Computed values

[r²SCAN] monoclinic Sr2PrSbO6 (P21/c) (remark: 4f moments left out): magnetization M = 0.00 μB per atom